Computed values

When W-site Fe paired with a neighbouring Se vacancy in free-standing ML 2H-WSe2 is calculated with dielectric-dependent range-separated hybrid r2SCAN, the most stable charge with Fermi level in mid gap is 0.00 e, the highest stable charge is 1 e and the lowest stable charge is -2 e.
We ran HSE06 on Mn on S's site in free-standing monolayer 2H-WS2 and found that its most stable charge with Fermi level in mid gap is 0.00 e, its highest stable charge is 1 e and its lowest stable charge is -1 e.
We ran r2SCAN+rVV10 on substitutional defect Co_S in an unsupported 2H-MoS2 sheet one monolayer thick and found that its most stable charge with Fermi level in mid gap is 0.00 e.